Calculated properties

According to PET-OMAD-S (machine-learned potential), Li2ZrMoO6 (space group R3) has a Hill-averaged shear modulus G_H of 64.86 GPa, a Hill-averaged Young's modulus of 160.1 GPa, an elastic stiffness constant C11 of 178.3 GPa, an elastic stiffness constant C12 of 46.34 GPa, an elastic stiffness constant C13 of 62.99 GPa and an elastic stiffness constant C33 of 209.8 GPa.
At the DFT-PBEsol level, TaSiC2 (space group No. 186) (P3m1-type order, 50% pairs of dissimilar atoms) shows a volume per atom of 12.2 Å3/atom.
At the r2SCAN+D3(BJ) level, Al2Ga6TeSe7 (space group No. 156) (-1% equibiaxial strain in (10-10)) shows a hole eff. mass (directional harmonic avg.) of 0.279 m_0, an E(ε) − E(0) of 1.330 meV atom⁻¹ and a half-trace of the in-plane stress tensor (compression negative) of -0.750 GPa.
According to PET-OMat-S (machine-learned potential), a 2D sheet of ordered GaSe0.5S0.5 (biaxially strained in plane by -1%) has a frequency of the lowest Γ-point optical mode (negative values denote imaginary frequencies) of 60.97 cm^-1.